DFT results

Q: What does PBEsol+D3(BJ) give for Ga2TeSe (space group R3m)?
A: The lowest optical phonon at the zone centre (negative if imaginary) is 47.76 cm⁻¹.